First-principles data

reaction MeCpH* → (MeCp)* + H* on Rh(211), MeCpH: 1-methylcyclopentadiene
functional: r2SCAN+rVV10//rev-vdW-DF2
remark: not checked against measurements; the slab's lower magnetic state isn't used
ΔEr (each adsorbed species calculated separately): -0.34 eV

*CHCCHCCH + *O → *CHCCHCC + *OH on Ru(0001)
functional: rev-vdW-DF2
remark: not checked against measurements
ΔEr (each adsorbed species calculated separately): 0.80 eV

CH₃CH(CH₂)NCHCNC(CH₂)CH₂* → CH₃CH(CH₂)NCHCNCCH₂* + CH₂* on Ni-terminated δ-Ni₂Si(100) (b < a < c)
functional: r2SCAN+rVV10//rev-vdW-DF2
remark: not checked against measurements
ΔEr (each adsorbed species calculated separately): 0.97 eV

bond scission of adsorbed CCN that gives C2* and N* on iridium (111)
functional: rev-vdW-DF2
remark: not checked against measurements
ΔEr (each adsorbed species calculated separately): 0.58 eV

amorphous carbon-doped silicon oxide (SiCOH) with a methyl/Si molar ratio of two thirds (represented by Si₂₇C₁₈O₄₅H₅₄), reaction Si-O + CH3OH → Si-OCH3 + H-O of one molecule with one Si-O bond, single reaction site picked for a low TS: breaking bond 1.63 Å, first shell of attacked Si 4 O, first shell of leaving O 2 Si, angle at leaving atom 134°
functional: rev-vdW-DF2 on r2SCAN+rVV10 geometries
remark: the same calculation in r2SCAN+rVV10 missed its lab check on reaction energies; the glass is a bond-switching model
E(product) − E(empty glass) − E(free molecule): -0.46 eV

SiBr₃I(ads) → SiBr₃(ads) + I(ads) on Si-terminated TaSi₂(10-12)
functional: rev-vdW-DF2
remark: not checked against measurements; the surface itself rearranges
ΔEr (each adsorbed species calculated separately): -1.61 eV

reaction Ti(NH2)CpCl3* → Ti(NH2)CpCl2* + Cl* on N/Ti-terminated TiN(100)
functional: rev-vdW-DF2
remark: this method puts whole depositions too far uphill
ΔEr (each adsorbed species calculated separately): -0.13 eV

the reaction Al(N(CH3)2)2(Cp)* → Al(N(CH3)2)2* + (Cp)* on Al/Co-terminated CoAl(110)
functional: rev-vdW-DF2
remark: this method puts whole depositions too far uphill; the program warned about an electronic state
ΔEr (each adsorbed species calculated separately): -0.01 eV

amorphous HfO2 with 6.7 OH per nm², reaction O-H* + Hf(NMe2)4 → O-Hf(NMe2)3* + HNMe2 (Hf(NMe2)4 = tetrakis(dimethylamido)hafnium) at a full inhibitor layer of trichloro(propyl)silane (bound by Si(nPr)Cl3 + H* → SiC3H7Cl2* + HCl; 2.5 per nm²), less one molecule per cell,, 1.19 nm² cell
functional: optB88-vdW//r2SCAN+rVV10
remark: not checked against measurements; a surface atom is drawn up, over an unknown barrier; one patch of a glass that a learned potential made
reaction energy before product desorption, relative to the separated reactants: -1.62 eV
energy of the separated products relative to the separated reactants: -0.74 eV

clean (110) surface of tungsten, reaction [C5H14NSi]* + AlMe2(OiPr) → Me* + [C5H14NSi]AlMe(OiPr)* (AlMe2(OiPr) = isopropoxodimethylaluminium) at a full inhibitor layer of (dimethylamino)trimethylsilane (bound by SiMe3(NMe2) → SiC5H14N* + ½ H2; 2.0 per nm²), A = 1.48 nm² per cell
functional: optB88-vdW//r2SCAN+rVV10
remark: not checked against measurements; other bonds change too
reaction energy before product desorption, relative to the separated reactants: -0.35 eV

the reaction MoF6* → MoF5* + F* on Mo(110)
functional: optB88-vdW//rev-vdW-DF2
remark: this method puts whole depositions too far uphill; an adsorbed state has a lower form, perhaps behind a barrier
ΔEr (each adsorbed species calculated separately): -1.82 eV

H/Ge(001)-(2×1), H-covered everywhere but the reaction site, reaction BH3(g) → BH2* + H* (dissociative adsorption) at the two atoms of one dimer (bare Ge and bare Ge), A = 2.56 nm² per surface cell
functional: HSE06-D3(BJ)//r2SCAN+rVV10
remark: not checked against measurements; other bonds change too
reaction energy ΔE, separated reactants → product: -1.77 eV

the reaction Al(CH3CH(CH2)CH3)3Cl* → Al(CH3CH(CH2)CH3)3* + Cl* on Al/Rh-terminated RhAl(110)
functional: optB88-vdW//rev-vdW-DF2
remark: this method puts whole depositions too far uphill
ΔEr (each adsorbed species calculated separately): -0.25 eV

surface reaction MoO₂I(a) → MoOI(a) + O(a) on the Si termination of hexagonal MoSi₂(10-11)
functional: optB88-vdW//rev-vdW-DF2
remark: this method puts whole depositions too far uphill
ΔEr (each adsorbed species calculated separately): -0.11 eV

otherwise H-covered Si(001)-2×1, with its top three layers of Ge, reaction Cl* + H* → HCl(g) (recombinative desorption) at neighbouring atoms of two dimers in one row (Ge-Cl and Ge-H), A = 2.36 nm² per surface cell
functional: HSE06-D3(BJ)//r2SCAN+rVV10 with a ωB97M-V cluster correction
remark: not checked against measurements
overall reaction energy, products separated: 2.47 eV

the reaction Al(C2H5)Cl2* → AlCl2* + C2H5* on Al/Ni-terminated NiAl(110)
functional: r2SCAN+rVV10//rev-vdW-DF2
remark: this method puts whole depositions too far uphill
ΔEr (each adsorbed species calculated separately): 0.49 eV